Calculated properties

r²SCAN run on silver scandium fluoride Ag3ScF6 in P6322, #182 finished: m*_DOS (electrons) = 0.60 m_e, effective density of states at the conduction band edge at 300 K = 1.2e+19 cm⁻³, energy distance from the lowest conduction band to the next = 0.81 eV, effective mass (holes) = 35 m_e, density-of-states mass m_d* for holes = 31 m_e, effective valence band density of states (300 K) = 4.3e+21 cm⁻³